formula  space group  functional  remark  enthalpy of mixing ΔH_mix from the Pm end members In4P2AsSb and Al4P2AsSb [meV per atom]
AlIn3P2AsSb  Cm  r2SCAN  doubtful: it includes the strain energy of another functional's geometry  9.679